First-principles data

V$_{2}$Pt$_{6}$B (space group Fm$\bar{3}$m, #225) by r2SCAN => enthalpy of formation -0.40 eV/atom
Al5P2As3 (space group I-4m2), at 2 GPa by HLE17 => theoretical band gap E$_{g}$ 2.50 eV
Al8SiCN4S2 (space group Amm2), -3% uniaxial strain along [100] by PBEsol => N(E) within ~0.4 eV of E$_{F}$ 0.142 states/eV per atom, strain energy 6.013 meV/atom, uniaxial normal stress (compression negative) -3.634 GPa
Mg2AgAlTe4 (space group I-42m) by vdW-DF-cx => arithmetic mean of the Voigt and Reuss shear moduli 12.25 GPa, VRH Young's modulus 33.49 GPa, second-order elastic constant C$_{11}$ 53.09 GPa, second-order elastic constant C$_{12}$ 38.50 GPa, second-order elastic constant C$_{13}$ 36.22 GPa
Rb2ZnCl2Br2 (space group I4/mmm) by LDA => lowest zone-center optical phonon frequency (negative if imaginary) 54.03 cm^-1
SnSi$_{3}$O$_{8}$ (space group Cmmm, #65) by DD-PBE0 => theoretical band gap E$_{g}$ 6.28 eV
IrSnTe$_{4}$ (space group P2/m, #10) by r2SCAN+D3(BJ) => volume per atom 27.1 A^3/atom
Ag$_{2}$PdAl$_{3}$ (space group P3m1, #156) by PBEsol => volume per atom 15.8 A^3/atom
bcc Zr by r2SCAN+SOC => N(E) within ~0.2 eV of E$_{F}$ 1.779 states/eV per atom, mean carrier speed at the Fermi energy 4.086 10⁵ m/s
Rb$_{2}$MnF$_{5}$ (space group P4/mmm, #123) by LDA+U => net magnetization 0.50 μB/atom
C$_{4}$H$_{4}$FN$_{3}$O (space group P2$_{1}$/c, #14) by r2SCAN+D3(BJ) => theoretical band gap E$_{g}$ 3.21 eV
LaFe$_{2}$Ga (space group P6$_{3}$/mmc, #194) by r2SCAN (remark: doubtful) => volume per atom 19.8 A^3/atom